Computed values

With optB86b-vdW on r2SCAN geometries, we obtain for vacancy-assisted Nb migration in TiSi [Pnma] (substituting for Ti, with an Ti vacancy partner, cell setting b < c < a) (remark: the same calculation in r2SCAN missed its lab check) an activation energy of diffusion at a fixed vacancy concentration of 3.65 eV. Calculations on perovskite-phase BaTiO3 with La occupying 4 of the Ba sites and Ga occupying 4 of the Ti sites in 8 formula units (one SQS cell, zero stress, Cc symmetry) with HSE06 on r2SCAN+rVV10 geometries (remark: not checked against measurements) yield a calculated energy gap of 4.03 eV. With harmonic transition-state theory on RPBE//rev-vdW-DF2, we obtain for the elementary step SiH2I2* → SiH2I* + I* on the EtCp-precovered (3.4 per nm²) Si-terminated CoSi2(111) surface (simulation cell of 1.49 nm² in the surface plane) (remark: the layer has a lower arrangement that the search missed; a lower path may have been missed; no saddle, and the path may rise further; the reactant is unbound in this method, so this means little) a log10 of the forward rate constant in s⁻¹ at 200 °C of -9.5, a log10 of the forward rate constant in s⁻¹ at 300 °C of -5.3 and a log10 of the forward rate constant in s⁻¹ at 400 °C of -2.4. Calculations on a single Os adatom on uncoated InP(110) with HSE06//r2SCAN+rVV10 (remark: the same calculation in r2SCAN+rVV10 missed its lab check on barriers; the adatom is metastable, as it's lower once it enters or rearranges the surface; it may sink or react before it hops; assumes that the spin changes freely along the path) yield an E_d (hopping, easiest direction) of 1.040 eV. Calculations on an intermediate of the gas-phase ligand exchange Ru(CH2CHCH2)2(cod) + BH3 → RuH(CH2CHCH2)(cod) + BH2CH2CHCH2 (singlet, with both the old and the new bonds; cod: 1,5-cyclooctadiene) with ωB97X-D3(BJ) yield a Ru-C bond length (bond that breaks during the reaction) of 2.31 angstrom, a bond order (Mayer) of the Ru–C bond broken on going from reactants to products of 0.90, a B-H bond length (bond that breaks during the reaction) of 1.35 angstrom, a bond order (Mayer) of the B–H bond broken on going from reactants to products of 0.46, a r_Ru–H (bond formed during the reaction) of 1.69 angstrom and a Mayer bond order of the Ru–H bond formed in the reaction of 0.44. Calculations on the aqueous conversion of [Hf(C4H3O5)(OH)(H2O)3] (distorted capped octahedral, singlet, ligand bound by 1 alcohol O and 2 carboxyl O) to [Hf(C4H4O5)(OH)2(H2O)] (octahedral, singlet, ligand bound by 1 alcohol OH and 2 carboxyl O, protonated at coordinated alcohol O) (balanced by liquid water; ligand, in any protonation state: L-malate) with ωB97M-V/SMD//B3LYP-D4 with no outer waters (remark: not checked against measurements) yield a standard Gibbs energy change (ΔG°, 25 °C) of -6.3 kJ/mol. With r2SCAN on HSE06 geometries, we obtain for the Ga–Sc complex (Ga_{Hf}–Sc_{Hf}) in HfZrO4 [Pc] (polar orthorhombic phase, Hf and Zr in alternate (001) planes, charge -1, spin 1/2, about C1 symmetry, nucleus: Ga with 6 O at 1.98 to 2.06 Å, part of the defect, 2.0 Å from the atom with the most spin) (remark: this charge is never the stable one; the isotropic part lacks core polarization; in a test radical the isotropic part was over 25% off the all-electron value) a gallium-69 contact hyperfine constant of -93.9 MHz and a ⁶⁹Ga anisotropic hyperfine parameter b (A∥ = a + 2b) of 0.91 MHz. With rev-vdW-DF2, we obtain for the band of the C-H stretch of CH bonded to two C and Ru (5 modes per cell) at the reacting site after the step RuCp2 → Ru(C5H5)* + C5H5* on bare Al(111) (1.1 nm² cell) (remark: such values missed their lab check in r2SCAN+rVV10; the product may have lower forms) an ω_harm (intensity-weighted mean) of 3143 1/cm. With ωB97X-D3(BJ), we obtain for gaseous Y(NH2)(OEt)2⁻ (doublet, anion of: amidodiethoxoyttrium) a q_Hirshfeld(Y) of 0.20 e, a total Hirshfeld charge of the coordinated NH2 group of -0.37 e, a per-ligand Hirshfeld charge of ethoxo of -0.41 e, an Y Hirshfeld spin population of 0.93, a spin population of the amido fragment from Hirshfeld analysis of 0.02 and a Hirshfeld spin population on each ethoxo ligand of 0.02. Calculations on amorphous indium-lanthanum oxide with a cation ratio of In:La = 5:1 with r2SCAN meta-GGA (remark: a learned potential made the glass; not checked against measurements) yield a fraction of La atoms with coordination number 6 of 8 %, a fraction of La atoms with coordination number 7 of 42 %, a fraction of La atoms with coordination number 8 of 40 % and a fraction of La atoms with coordination number 9 of 10 %. Calculations on a lone Ni ad-atom on Rh(100) with r2SCAN+rVV10 (remark: this method missed its lab check on barriers) yield an E_d (hopping, easiest direction) of 0.839 eV. With r2SCAN with a full core hole, we obtain for an O atom (neighbours Ga at 1.82 Å (which has 4 O), Ga at 1.93 Å (5 O), Ga at 1.95 Å (5 O)) in am-Ga2O3 (melt-quench model no. 8, without defects, 1 eV smearing, energy calibration from the experimental ZnO peak position) (remark: such values missed their lab check; a learned potential made the glass) a X-ray absorption onset E_onset at the O K edge (0.25 Mb criterion) of 532.55 eV, an absorption-weighted mean photon energy ⟨E⟩ at the O K edge from 528 to 548 eV of 539.03 eV, an O K-edge XAS peak position (1st of 3 peaks) of 535.6 eV, an O K-edge XAS peak position (peak 2 of 3) of 539.5 eV and a photon energy at the 3rd of 3 O K-edge absorption maxima of 542.6 eV. Calculations on the reaction N-ZrCl(NH2)2* + NH3 → N-Zr(NH2)3* + HCl (co-reactant's ligand exchange; following N-H* + ZrCl4 → N-ZrCl3* + HCl and then N-ZrCl3* + NH3 → N-ZrCl2(NH2)* + HCl and then N-ZrCl2(NH2)* + NH3 → N-ZrCl(NH2)2* + HCl; the grafted Zr is bonded to one N and three NH2 of the surface) on β-Si3N4(0001) terminated with 6.0 NH2 and 6.0 NH groups per nm² (periodic cell with a 1.50 nm² cross section) with transition-state theory on r2SCAN+rVV10 (remark: this method missed its lab check on barriers; the products lie above the transition state) yield a log10 of the gas-surface reaction rate per available site (s⁻¹) at a reactant partial pressure of 1 Torr and 100 °C of -2.1, a log10 of the gas-surface reaction rate per available site (s⁻¹) at a reactant partial pressure of 1 Torr and 200 °C of -1.1, a log10 of the gas-surface reaction rate per available site (s⁻¹) at a reactant partial pressure of 1 Torr and 300 °C of -0.4, a log10 of the gas-surface reaction rate per available site (s⁻¹) at a reactant partial pressure of 1 Torr and 400 °C of 0.1, a log10 k for the surface reaction of the adsorbed reactant (k in s⁻¹, 100 °C) of 1.6 and a log10 k for the surface reaction of the adsorbed reactant (k in s⁻¹, 200 °C) of 3.7. With r2SCAN on HSE06 geometries, we obtain for the Ge–Zr complex (Ge_{Si}–Zr_{Si}) in α-quartz SiO2 (charge -1, spin 1/2, about C1 symmetry, nucleus: O with 1 Ge at 1.80 Å and 1 Zr at 1.92 Å, 1.8 Å from the atom with the most spin) (remark: a lower, rearranged state exists) a ¹⁷O quadrupolar coupling constant C_Q of -3.45 MHz and an integrated spin magnetization in the atom's Voronoi volume of 0.024 electrons. Calculations on an O atom (neighbours Zn at 1.97 Å (which has 4 O), In at 2.07 Å (5 O), Zn at 2.10 Å (5 O), Zn at 2.41 Å (4 O); 2.37 Å from the defect) at an O vacancy (charge +2; the missing O was bonded to 2 In and 2 Zn; nearest metals Zn at 2.3 Å, Zn at 2.3 Å, In at 2.7 Å, In at 3.0 Å and Zn at 3.0 Å) in amorphous In-Zn oxide (In:Zn = 1:2) with r2SCAN meta-GGA (remark: not checked against measurements; a learned potential made the glass; without the cell's charged background, about 0.2 eV higher per unit of positive charge; with the core hole its sign may differ) yield an initial-state contribution to the O 1s binding energy shift from the average over O atoms in the defect-free film of 0.44 eV and an initial-state chemical shift of the O 1s XPS binding energy from the same atom's defect-free value of 0.75 eV. With PBEsol ΔSCF on r2SCAN+rVV10 geometries, we obtain for a C atom (in C7H9; bonded to H and 2 C, and to Ir of the surface; C-C 1.44 to 1.48 Å, C-surface Ir 2.19 Å; one of 3 alike) of the adsorbed product of the step Ru(EtCp)2 → Ru(EtCp)* + EtCp* on bare Ir(111) (coverage 0.98 per nm²) (remark: not checked against measurements; the product may have lower forms) a core-level C 1s binding-energy shift (relative to C bonded to H, 2 C and Ru in gaseous Ru(EtCp)2, the lower in binding energy of 2 such, after adding the adsorbate-free surface's work function) of 0.08 eV. With PBE0-D3(BJ)//ωB97X-D3(BJ), we obtain for the ligand redistribution NbBr5(g) + SiH2I2(g) → NbBr4I(g) + SiH2BrI(g) (remark: not checked against measurements) an enthalpy barrier at 298 K with respect to the free reactants on the singlet potential energy surface of 52.9 kJ/mol. Calculations on an O atom (bonded to 3 In at 2.12 to 2.21 Å) in am-In2O3 (defect-free, melt-quenched sample 5) with LAK on r2SCAN geometries (remark: such values missed their lab check; a learned potential made the glass) yield a nuclear quadrupole coupling constant C_Q of ¹⁷O of -2.74 MHz. With r2SCAN meta-GGA, we obtain for Mg migration by the vacancy mechanism in Ni2Al3 [P-3m1] (on Al's site, paired with a vacancy of Al) (remark: this method missed its lab check; an upper bound) an activation energy of diffusion at a fixed vacancy concentration of 0.76 eV. With r2SCAN on r2SCAN+rVV10 geometries, we obtain for an N atom (bonded to 2 C and Sn; one of 2 alike) of intact adsorbed Sn(NMe2)4 on clean Cu(111) surface (θ = 0.67 nm⁻²) (remark: partly dissociated, with a bond stretched by over 18%; at best metastable, as a reacted form is lower) a ground-state partial charge on N from Bader analysis of -1.27 e, a N Bader charge (core-hole state, incl. hole charge) of -1.19 e and a Bader electrons gained by the adsorbate upon core-hole creation (overestimates the charge transfer) of 0.64. With LAK on r2SCAN geometries, we obtain for the 36 Zn atoms in amorphous Ga-Zn oxide (Ga:Zn = 1:1) (defect-free, quenched sample 3) (remark: such values missed their lab check; a learned potential made the glass) a mean absolute C_Q(⁶⁷Zn) (all sites) of 23.4 MHz, a magnitude of the ⁶⁷Zn quadrupole coupling constant C_Q averaged over the 31 atoms with 4 O nearest neighbors of 22.6 MHz and a magnitude of the ⁶⁷Zn quadrupole coupling constant C_Q averaged over the 3 atoms with 5 O nearest neighbors of 12.6 MHz. Calculations on a tetragonal PbTiO3(001) thin film (space group P4mm) with aluminum (001) top and bottom electrodes shorted together (16 cation planes thick, ending in TiO2 below and PbO above, fcc Al strained to fit the film, abrupt single-domain model, polarized away from the top interface, planes counted from the interface that the polarization points away from) with r2SCAN+rVV10 (remark: not checked against measurements; an electrode reconstructed) yield a mean Bader charge per cation in cation plane 7 of 1.43 e, a mean Bader charge per cation in cation plane 8 of 2.30 e, a mean Bader charge per cation in cation plane 9 of 1.43 e, a mean Bader charge per cation in cation plane 10 of 2.29 e, a mean Bader charge per cation in cation plane 11 of 1.43 e and a mean Bader charge per cation in cation plane 12 of 2.28 e. With r2SCAN+rVV10 on rescaled PBEsol geometries, we obtain for the step edge parallel to [1-11] between (110) terraces of WSi2 (C11b type, unreconstructed surface, single-layer step) (remark: this method missed its lab check) an isolated-ledge energy per unit length extrapolated from vicinal surfaces with 5.9–13.7 Å wide terraces of 88.0 meV/Å. With PBEsol ΔSCF on r2SCAN geometries, we obtain for the B–Sc complex (B_{Mg}–Sc_{Mg}) in MgO [Fm-3m] (charge 0, atom: O with 1 B at 1.50 Å and 4 Mg at 2.08 to 2.33 Å, 1.5 Å from the defect) (remark: such values missed their lab check) a binding-energy shift of the O 1s photoemission peak from its position in the defect-free material of 0.87 eV.